At the PBE level, lithium tantalate [P4/mbm] shows a ΔE relative to R3c of 90.68 meV/atom.